First-principles data

Within r2SCAN+U+rVV10, Cu3CaO4 [P4/mmm] is found to have a V/N of 11.8 Å3/atom.
Within r2SCAN, Be21Fe4B3 [R-3m] is found to have a V/N of 7.7 Å3/atom.
Within r2SCAN+rVV10, ZrBi2O5 [P-1] is found to have a net spin moment of 0.00 μB per atom.
Fe3VScLu (10-13) [P63mc] was studied in r2SCAN, where its surface energy per unit area equals 1.94 J/m².
Within r2SCAN, Ga3Mn3Mg4Ge2 [P-6m2] is found to have a V/N of 17.5 Å3/atom.
Ir5Ta2Si [Cmc21] was studied in r2SCAN, where its ΔH_f equals -0.59 eV atom⁻¹.
Within r2SCAN+rVV10, chalcopyrite ZnGeSb2 [I-42d] is found to have a net spin moment of 0.00 μB per atom.
ZnGe2P2 [I41/amd] was studied in r2SCAN+rVV10, where its V/N equals 20.4 Å3/atom.
Within r2SCAN, Mn3CuLiTe4 [Pna21] is found to have an elastic shear modulus of 17 GPa and a Young's modulus E of 44 GPa.
Within r2SCAN+rVV10, by a search for non-collinear orders, Fe3Bi2O7 [P21] is found to have a total magnetic moment allowing for noncollinear order of 0.00 μB per formula unit.
Within r2SCAN, NdYSc2O6 [Pmn21] is found to have a ΔH_f of -3.82 eV atom⁻¹.
Within HSE06, CdCoS2 [R3m] is found to have a ΔH_f of -0.79 eV atom⁻¹.
Within r2SCAN+U+rVV10, SnCr2O5 [R-3m] is found to have a calculated band gap E_g of 2.18 eV.
Within r2SCAN, SnTa [P6/mmm] is found to have a density of 10.80 g/cm³, an energy above the lowest-energy combination of other phases of 77 meV per atom, a cohesive energy E_c of 5.59 eV atom⁻¹ and a Fermi-level density of states of 0.50 per eV per atom.
Within HSE06, Ca2SiO4 [C2/c] is found to have a calculated minimum direct energy gap of 6.16 eV.
Within r2SCAN+U, TlFeO3 [R3c] is found to have a ΔH_f of -1.25 eV atom⁻¹.
Within HSE06, Rh2BaSiS6 [P-1] is found to have a net spin moment of 0.00 μB per atom.
Within r2SCAN+rVV10, LaAl3Te6 [P4/ncc] is found to have a V/N of 33.1 Å3/atom.
Within r2SCAN, D019 Co3Ti (20-21) [P63/mmc] is found to have a surface energy per unit area of 2.22 J/m².
SrCoO2F [P21/c] was studied in r2SCAN+U, where its density equals 5.15 g/cm³ and its energy above the lowest-energy combination of other phases equals 50 meV per atom.
Within PBEsol, OsMn6Tc [P-6m2] is found to have a ΔH_f of 0.03 eV atom⁻¹.
Within r2SCAN+rVV10, LaNi2Au3Sb4 [Pm] is found to have a V/N of 20.8 Å3/atom.
Within r2SCAN, Hf3MoN6 [P1] is found to have a V/N of 12.3 Å3/atom.
Within r2SCAN+rVV10, RuFeP3 [C2/m] (remark: the magnetic order is undecided) is found to have a maximum local magnetic moment of 0.65 μB, a magnetization of 0.00 T, an absolute value of the spin polarization at E_F of 0.00 % and an energy gain of the FM state over the most stable alternative spin configuration of -2 meV per magnetic atom.
Zn3TeSe2O4 [P21] was studied in r2SCAN+rVV10, where its net spin moment equals 0.00 μB per atom.
ZnSc2S4 [Fd-3m] was studied in r2SCAN, where its elastic shear modulus equals 37 GPa and its Young's modulus E equals 97 GPa.
W3Sc2N6 [P63/mcm] was studied in r2SCAN, where its ΔH_f equals -1.31 eV atom⁻¹.
Within r2SCAN+rVV10, Al4As2Se3 [Pc] is found to have a V/N of 24.0 Å3/atom.
MoTaRhO7 [P21] was studied in r2SCAN+rVV10, where its calculated minimum direct energy gap equals 0.67 eV.
Within r2SCAN+rVV10, NbRuO5 [P-1] is found to have a ΔH_f of -1.97 eV atom⁻¹.
Within a learned potential, on a structure that the potential relaxed and DFT didn't, NbLaSe4 [C2/m] is found to have a MLIP-relaxed volume (no DFT relaxation) of 25.80 Å3/atom, an E_f (MLIP energy and geometry, not DFT-relaxed) of -1.298 eV atom⁻¹ and a ΔE_MLIP vs. competing phases (MLIP-relaxed, not DFT-relaxed) of 204 meV per atom.
Within r2SCAN, Sn3Pd13Ni4 [Pmm2] (remark: the magnetic order is undecided) is found to have a net spin moment of 0.18 μB per atom.